P3̅m1 HfS2 with Ta at 3.1×10²⁰ cm⁻³ on 2.08% of Hf sites, bulk layered crystal, periodic array of neutral dopants, at the undoped r2SCAN+rVV10 lattice, no spin-orbit coupling; TASK on r²SCAN+rVV10 geometries (remark: not checked against measurements); calculated mean energy of the majority-spin Ta d level in the gap (above the valence band edge): 1.47 eV; calculated bottom of the majority-spin Ta d level in the gap (above the valence band edge): 1.38 eV; calculated top of the majority-spin Ta d level in the gap (above the valence band edge): 1.53 eV; filling of the majority-spin Ta d level in the gap: 100 %; share on Ta of the majority-spin Ta d level in the gap: 52 %